Formula; Symmetry; Method; Volume [Å^3/atom]
Bi3TeBr7; P-3m1, No. 164; HSE06+D3; 34